First-principles data

When GaInV6 in No. 123 is calculated with DFT-r2SCAN, the enthalpy of formation is -0.14 eV atom⁻¹.